Simulation summary

Within r2SCAN, MnNiO4V (#63) is found to have a magnetic moment per atom of 0.57 Bohr magnetons per atom.